Simulation summary

CuInP2Se6 monolayer with the CuInP2S6 prototype structure, εxx = εyy = +2%, relaxed from a polar configuration, dipole along +z
functional: r2SCAN+rVV10
remark: this method missed its lab check
height of the mobile cation above the mid-plane of the layer: 1.309 angstrom